First-principles data

rhombohedral Bi2GeTe4 (R-3m, rhombohedral); r²SCAN+rVV10; density 7.31 g/cm³; energy above competing phases 22 meV/atom; cohesive energy 2.93 eV/atom [measured: density = 7.512 g/cm³ (trigonal, calculated from X-ray cell)]
monoclinic SrCa3Mg4Si8O24 (P2, monoclinic); diffusion Monte Carlo on cohesion (with LDA's fixed nodes); cohesive energy by diffusion Monte Carlo 6.107 eV per atom